Simulation summary

crystal; symmetry; system; functional; remark; result
single Ga atom on unsupported 1H-phase WSe2 monolayer with one substitutional O at an upper-face Se site; -; -; HSE06+rVV10 on r2SCAN+rVV10 geometries; the same calculation in r2SCAN+rVV10 missed its lab check; "binding strength at the deepest site, measured from the isolated atom (positive if bound) 1.41 eV; E_TS − E_free atom for penetration through the sheet 2.38 eV; energy relative to an adatom on the pristine sheet at its deepest site -0.48 eV; energy at the top of the pass-through path measured from the adatom state on the pristine monolayer 3.31 eV"
Re/1H-WSe2 free-standing monolayer with a four-Se vacancy cluster made of two adjacent empty columns (one Re atom); -; -; r2SCAN+rVV10; "this method missed its lab check; at its deepest site the atom has taken the place of one W, which it pushed off"; "binding strength at the deepest site, measured from the isolated atom (positive if bound) 5.87 eV; energy at the most stable site relative to bulk Re 2.09 eV; energy relative to an adatom on the pristine sheet at its deepest site -5.05 eV"
one Re atom on a free-standing 1H-MoTe2 sheet with an isolated Mo vacancy; -; -; HSE06+rVV10 on r2SCAN+rVV10 geometries; the same calculation in r2SCAN+rVV10 missed its lab check; "binding strength at the deepest site, measured from the isolated atom (positive if bound) 10.25 eV; E_TS − E_free atom for penetration through the sheet -3.38 eV; energy relative to an adatom on the pristine sheet at its deepest site -8.99 eV; energy at the top of the pass-through path measured from the adatom state on the pristine monolayer -2.12 eV"
Ag; Fm-3m; In_Ag–Ni_Ag defect pair, 108-site supercell, 5.03 Å apart, on lattice sites 5.03 Å apart, sharing 2 host neighbours; PBEsol on rescaled r2SCAN geometries; "the same calculation in r2SCAN missed its lab check on indium's pairs in Cu and Ag; may not be converged with the k-mesh"; pair binding energy (positive when binding is favorable) 0.002 eV
Mo; Im-3m; Si_Mo–Cl_Mo defect pair, 108-site supercell, 4.79 Å apart, on lattice sites 4.46 Å apart, sharing no host neighbours; PBEsol on rescaled r2SCAN geometries; "the same calculation in r2SCAN missed its lab check on indium's pairs in Cu and Ag; may not be converged with the k-mesh"; pair binding energy (positive when binding is favorable) 0.000 eV
Ru; P63/mmc; pair of substitutional molybdenum (replacing ruthenium) and interstitial hydrogen atoms, 96-site supercell, 1.99 Å apart, sharing 4 host neighbours, H beside 5 Ru; r²SCAN; not checked against measurements; pair binding energy (positive when binding is favorable) 0.046 eV
one Se atom on free-standing graphene with a six-atom hole (one ring) whose 6 rim atoms each carry one H; -; -; HSE06-D3(BJ) on r2SCAN+rVV10 geometries; barely checked against measurements; BE at the most stable site (vs. gas-phase atom, positive if bound) 0.90 eV
single Si atom on free-standing graphene, V6 vacancy (one missing hexagon); -; -; r2SCAN+rVV10; barely checked against measurements; "BE at the most stable site (vs. gas-phase atom, positive if bound) 6.96 eV; deepest-site energy referenced to an adatom on the defect-free sheet -6.39 eV"
one calcium atom on free-standing monolayer 1H-WS2 with a vacancy of one tungsten and all its six sulfur neighbours; -; -; rev-vdW-DF2 on r2SCAN+rVV10 geometries; "the same calculation in r2SCAN+rVV10 missed its lab check; the empty opening is metastable"; "binding strength at the deepest site, measured from the isolated atom (positive if bound) 5.22 eV; E_TS − E_free atom for penetration through the sheet -4.64 eV; energy relative to an adatom on the pristine sheet at its deepest site -4.36 eV; energy at the top of the pass-through path measured from the adatom state on the pristine monolayer -3.78 eV"
Ti single atom + V_Te(top) in free-standing 1H-MoTe2 monolayer; -; -; rev-vdW-DF2 on r2SCAN+rVV10 geometries; the same calculation in r2SCAN+rVV10 missed its lab check; "binding strength at the deepest site, measured from the isolated atom (positive if bound) 5.83 eV; E_TS − E_free atom for penetration through the sheet -1.85 eV; energy relative to an adatom on the pristine sheet at its deepest site -3.87 eV; energy at the top of the pass-through path measured from the adatom state on the pristine monolayer 0.11 eV"
single Ga atom on free-standing graphene with a six-atom vacancy (one ring removed) whose 6 edge atoms are each terminated by one F; -; -; r2SCAN+rVV10; "this method missed its lab check; a lower state that displaces an atom of the sheet isn't counted"; "binding strength at the deepest site, measured from the isolated atom (positive if bound) 0.93 eV; energy at the most stable site relative to bulk Ga 2.10 eV; energy relative to an adatom on the pristine sheet at its deepest site 0.05 eV"
single Hf atom on freestanding 1H-WSe2 monolayer with two adjacent Se vacancies in the top Se layer; -; -; r2SCAN+rVV10; this method missed its lab check; "binding strength at the deepest site, measured from the isolated atom (positive if bound) 6.73 eV; E_TS − E_free atom for penetration through the sheet -2.27 eV; energy at the most stable site relative to bulk Hf -0.04 eV; E_f of the penetration transition state (μ_Hf = bulk Hf) 4.41 eV; energy relative to an adatom on the pristine sheet at its deepest site -4.95 eV; energy at the top of the pass-through path measured from the adatom state on the pristine monolayer -0.50 eV"
RuAl; Pm-3m; interstitial O paired with F sitting off-centre in the Ru vacancy, CsCl type structure, 108-site supercell, 5.41 Å apart, sharing no host neighbours, F beside 2 Al, O beside 2 Al and 1 Ru; r²SCAN; "not checked against measurements; may include binding to the vacancy beside F"; pair binding energy (positive when binding is favorable) -0.015 eV
single Cd atom on freestanding 1H-WS2 monolayer with two adjacent S vacancies in the top S layer; -; -; RPBE on r2SCAN+rVV10 geometries; the same calculation in r2SCAN+rVV10 missed its lab check; "binding strength at the deepest site, measured from the isolated atom (positive if bound) -0.73 eV; E_TS − E_free atom for penetration through the sheet 6.70 eV; energy relative to an adatom on the pristine sheet at its deepest site 0.58 eV; energy at the top of the pass-through path measured from the adatom state on the pristine monolayer 6.55 eV"
Pb/1H-WSe2 free-standing monolayer with a four-Se vacancy cluster made of two adjacent empty columns (one Pb atom); -; -; RPBE on r2SCAN+rVV10 geometries; the same calculation in r2SCAN+rVV10 missed its lab check; "binding strength at the deepest site, measured from the isolated atom (positive if bound) 2.40 eV; E_TS − E_free atom for penetration through the sheet 0.25 eV; energy relative to an adatom on the pristine sheet at its deepest site -1.98 eV; energy at the top of the pass-through path measured from the adatom state on the pristine monolayer 0.67 eV"
Al; Fm-3m; pair of substitutional silicon (replacing aluminum) and interstitial hydrogen atoms, 108-site supercell, 3.26 Å apart, sharing 2 host neighbours, H beside 4 Al; RPBE on rescaled r2SCAN geometries; not checked against measurements; pair binding energy (positive when binding is favorable) -0.011 eV